Computed values

HSE06 hybrid DFT run on Ba2N3P (P-1, No. 2), Sr_Ba (11-fold site), 1 in 12 finished: unit cell dimension a = 5.897 Å, cell length b = 6.188 Å, lattice parameter c = 6.939 Å, average bond length at the dopant site (11 nearest neighbors) = 2.976 Å, relative change in mean atomic volume = -1.227 %
TPSS run on FeNi2O4 (Fd-3m, No. 227) finished: density of states within about 0.4 eV of the Fermi energy = 0.720 states/eV per atom, spin polarization near the Fermi level = 30.07 %, highest spin magnetic moment among all atomic sites = 3.757 μ_B